DFT results

Task: estimate the r2SCAN+rVV10 result for ZnO (wurtzite), Cd content 25% of cation sites ((0001) film at -1% biaxial strain, one quasi-random Zn36Cd12O48 cell).
Answer: volume per cation site 25.10 Å³, c/a ratio 1.633, mean internal parameter u 0.3763 and mean in-plane stress (positive if tensile) -1.8 GPa